TASK gives Cu2SrSe2 in No. 164 an effective mass of electrons of 0.18 m_0.
TPSS predicts that trirutile-type magnesium tantalate has an effective mass of electrons of 1.47 m_0.
rev-vdW-DF2 gives AsCl5 (arsenic pentachloride) in No. 12 (at a pressure of 1 GPa) an effective mass of electrons of 0.42 m_0.
r2SCAN meta-GGA predicts that Sc4N2Se3 in No. 12 has an effective mass of electrons of 0.78 m_0.
TASK predicts that In2HfBr5I in No. 107 has an effective mass of electrons of 1.20 m_0.
TASK gives ZnSiPSb in No. 9 an effective mass of electrons of 0.34 m_0.
rev-vdW-DF2 predicts that ordered HfNBr0.5I0.5 in No. 25 has an effective mass of electrons of 0.44 m_0.
mBJ gives ordered In0.25Al0.75As0.75Sb0.25 in No. 38 an effective mass of electrons of 0.13 m_0.